{"formula": "BaCdSbF", "sg": "P4/nmm", "xc": "r2SCAN+rVV10", "rms displacement along one axis at 0 K (Ba) [Å]": 0.040, "rms displacement along one axis at 0 K (Cd) [Å]": 0.045, "rms displacement along one axis at 0 K (Sb) [Å]": 0.041, "rms displacement along one axis at 0 K (F) [Å]": 0.068}
{"formula": "PdRhSe4", "sg": "P2/m", "xc": "r2SCAN", "resistivity rise at 300 K [% per K]": 0.36, "resistivity at 77 K [μΩ cm]": 4.2, "resistivity of 8nm wire along best of three axes at 300 K [μΩ cm]": 47, "current weighted mean free path at 300 K [nm]": 11, "Drude lifetime at 300 K [fs]": 15, "electronic thermal conductivity by Wiedemann Franz at 300 K [W/(m K)]": 30}
{"formula": "Sr4RhZn3", "sg": "Pmm2", "xc": "r2SCAN", "resistivity at 300 K (a) [μΩ cm]": 24, "resistivity at 300 K (b) [μΩ cm]": 49, "resistivity at 300 K (c) [μΩ cm]": 120}
{"formula": "RbNaMgP2O7", "sg": "Cmc21", "case": "holes", "xc": "r2SCAN + SOC", "highest power factor over relaxation time (300 K) [×10¹⁰ W/(m K² s)]": 15, "highest power factor over relaxation time (600 K) [×10¹⁰ W/(m K² s)]": 19, "highest power factor over relaxation time (900 K) [×10¹⁰ W/(m K² s)]": 21}
{"formula": "Ge(SeO3)2", "sg": "P21/c", "case": "O 1s core level", "xc": "HSE06", "binding energy from the valence band top [eV]": 527.53}
{"formula": "BaSrRhO3", "sg": "C2/m", "case": "600 K", "xc": "r2SCAN", "remark": "metallic, and in good metals electrons carry most of the heat; the lattice part leaves out scattering by electrons, so may be too high", "lattice thermal conductivity [W/(m K)]": 2.6, "isotopically pure lattice thermal conductivity [W/(m K)]": 2.6, "lattice thermal conductivity in 100 nm grains [W/(m K)]": 2.1, "lattice thermal diffusivity [mm²/s]": 1.0, "isochoric heat capacity [MJ/(m³ K)]": 2.47, "heat capacity weighted anharmonic linewidth percent of frequency": 5.2}
{"formula": "Pb5Zr3Ti2O15", "sg": "Cm", "xc": "r2SCAN", "remark": "signs depend on the cell's orientation", "ions' part of the Pockels coefficient (r33) [pm/V]": 11.9, "ions' part of the Pockels coefficient (r62) [pm/V]": -10.2, "ions' part of the Pockels coefficient (r51) [pm/V]": 10.2, "ions' part of the Pockels coefficient (r42) [pm/V]": 10.6, "ions' part of the Pockels coefficient (r21) [pm/V]": -6.79, "ions' part of the Pockels coefficient (r13) [pm/V]": 5.73}
{"formula": "Ir2TiAl", "sg": "I4/mmm", "xc": "r2SCAN", "remark": "without LO-TO splitting", "highest zone-center phonon [cm⁻¹]": 344}